At the WC level, CrNaK2H6 in Fm-3m shows a maximum spin magnetic moment on a single atom of 2.891 μ_B. At the DFT (r2SCAN) level, TlGdSe2 in R-3m shows a maximum spin magnetic moment on a single atom of 6.772 μ_B. At the DFT (PBEsol) level, a RuLiRbF6(11-20) slab in P312 (5.3 Å film) shows a maximum spin magnetic moment on a single atom of 2.273 μ_B. According to DFT (r2SCAN), Mn3As in P2_1/m (remark: doubtful) has a maximum spin magnetic moment on a single atom of 4.056 μ_B. At the DFT (r2SCAN) level, NiCs4O4 in C2/m shows a maximum spin magnetic moment on a single atom of 0.966 μ_B. At the GAM level, FeZn26Se27 in F-43m shows a maximum spin magnetic moment on a single atom of 3.346 μ_B. According to DFT (PBEsol), MnMgRb2F6 in Fm-3m has a maximum spin magnetic moment on a single atom of 4.359 μ_B. According to HISS, AlMo4S8 in F-43m has a maximum spin magnetic moment on a single atom of 0.215 μ_B.